Simulation summary

## clean tungsten (110) surface, dichlorobis(cyclopentadienyl)hafnium adsorbed on a full inhibitor layer of acetic acid (bound by AcOH → C2H3O2* + ½ H2; 7.4 per nm²), cell footprint 1.48 nm²
r2SCAN+rVV10 results
minimum interatomic distance between Hf of the adsorbed molecule and H of the inhibitor layer: 3.35 angstrom
z(Hf, precursor) − z(top heavy atom, undisturbed layer): 4.2 angstrom
Bader charge of the adsorbate: -0.03 e

## clean copper (111) surface, HfCl4 adsorbed on a full inhibitor layer of benzenethiol (bound by PhSH → C6H5S* + ½ H2; 5.4 per nm²), less one molecule per cell,, cell footprint 1.48 nm²
r2SCAN+rVV10 results
minimum interatomic distance between Hf of the adsorbed molecule and H of the inhibitor layer: 3.01 angstrom
z(Hf, precursor) − z(top heavy atom, undisturbed layer): 3.4 angstrom
Bader charge of the adsorbate: -0.01 e